{"compound": "o-HfO2", "space_group": "Pca2_1", "system": "sulfur-on-oxygen substitution, Wyckoff 4a site, coordinated by 3 Hf and 1 O, mean neighbour distance 2.21 Å", "method": "DD-RSH-CAM", "remark": "this charge state isn't settled", "S–O nearest-neighbour bond length for charge +6 [angstrom]": 1.53, "S dopant offset from the lattice site at q = +6 [angstrom]": 1.43}